Calculated properties

Q: What does LAK on r²SCAN geometries give for a Ga atom (neighbours O at 1.83, 1.90, 1.95 and 2.05 Å; H at 1.70 Å; nearest metal Zn at 2.90 Å; 1.7 Å from the defect) at interstitial H (charge -1; as H on metal; nearest metals Ga at 1.7 Å, Zn at 1.9 Å, Ga at 2.4 Å, Ga at 2.6 Å and Ga at 3.2 Å) in amorphous InGaZnO₄ cooled from the melt at 3 K/ps (remark: such values missed their lab check; a learned potential made the glass; usually not the lowest form at this charge)?
A: The quadrupole coupling C_Q of ⁷¹Ga is 10.4 MHz and the field-gradient asymmetry η is 0.68.